Computed values

Compound	Symmetry	System	Functional	E_vac − E_F [eV]
SrNbO3(001) slab	No. 62	-	r²SCAN	2.74
Tm2BiO2(105) slab	No. 139	-	r²SCAN	3.84
Ba3O	P63/mcm	(10-10) surface	r2SCAN+rVV10	2.75
Hf2Zr2CuAu(131) slab	No. 65	-	r²SCAN	4.00
Pd2CuGa	I4/mmm	(112) surface	PBEsol	4.89
MnRuSn(001) slab	No. 129	-	r²SCAN	4.14
InHf6N4(01-15) slab	No. 166	-	PBEsol	3.51
MgZrSb(101) slab	No. 62	-	r²SCAN	3.89